Calculations on Fe$_{3}$CoB$_{2}$ (space group Cmmm) with r²SCAN yield a calculated density of 7.64 g cm⁻³, a cohesive energy of 5.41 eV/atom and a density of states at the Fermi energy of 0.547 per eV per atom.